Calculations on the reaction [C4H11Si]* + Ru(tmm)(CO)3 → [C4H11Si]Ru(tmm)(CO)2* + CO (Ru(tmm)(CO)3 = tricarbonyl(trimethylenemethane)ruthenium) at a full inhibitor layer of butylsilane (bound by SiH3(nBu) → SiC4H11* + ½ H2; 5.6 per nm²) on bare TiN(100) surface (1.78 nm² cell) with rev-vdW-DF2//r2SCAN+rVV10 (remark: not checked against measurements; from a constrained structure, not a true saddle; its electronic state is in doubt; other bonds change too) yield a transition-state energy relative to the adsorbed state of 6.96 eV.
Calculations on the reaction MoCp2H2 → MoH(C5H5)2* + H* (MoCp2H2 = bis(cyclopentadienyl)dihydridomolybdenum) on amorphous HfO2 with 6.7 OH per nm² (1.19 nm² cell) with r2SCAN+rVV10 (remark: this method missed its lab check on barriers; from a constrained structure, not a true saddle; one patch of a glass that a learned potential made) yield a transition-state energy relative to the adsorbed state of 2.50 eV and a transition-state level, with the zero of energy at the separated reactants of 1.15 eV.
Calculations on the reaction Co(C5H5)* + H2 → CoH(C5H5)* + H* (with that H on an atom that held the fragment) on amorphous SiO₂ at 4.1 OH·nm⁻² bearing the O-Co(C₅H₅)* species left when Cp2Co reacts with O-H* and gives off C5H6 (1.45 nm² cell) with r2SCAN+rVV10 (remark: not checked against measurements; a spin crossing wasn't calculated; an unconfirmed saddle; one patch of a glass that a learned potential made; the precursor's own reaction is doubtful; the slab has a lower form) yield a transition-state energy relative to the adsorbed state of 1.07 eV and a transition-state level, with the zero of energy at the separated reactants of 0.56 eV.